DFT results

clean (110) facet of W, reaction Hf(NMe2)4 → Hf(NMe2)3* + NMe2* (Hf(NMe2)4 = tetrakis(dimethylamido)hafnium) at a full inhibitor layer of phenol (bound by phenol → C6H5O* + ½ H2; 2.7 per nm²), surface cell area 1.48 nm² by r²SCAN+rVV10 (remark: not checked against measurements) -> transition-state energy (relative to the separated reactants) 0.21 eV, activation barrier (from the adsorbed state) 1.23 eV, shift of the transition-state energy by the inhibitor (inhibited less uninhibited surface, each at its best site) 3.79 eV, reaction energy (from the separated reactants to the adsorbed products) -0.72 eV
amorphous HfO₂ surface bearing 6.7 OH groups per nm², reaction Si2H6 → SiH2(SiH3)* + H*, at a gas pressure of 10 Pa, in a 1.19 nm² simulation cell by transition-state theory on ωB97M-V//r²SCAN+rVV10 (remark: r2SCAN+rVV10 missed its lab check on sticking probabilities; a lower path may exist; one patch of a glass that a learned potential made; other bonds change too; the saddle may be that of another motion; with estimated vibrations) -> log10 of the rate constant of the reaction from the adsorbed state in s⁻¹ (250 °C) 0.4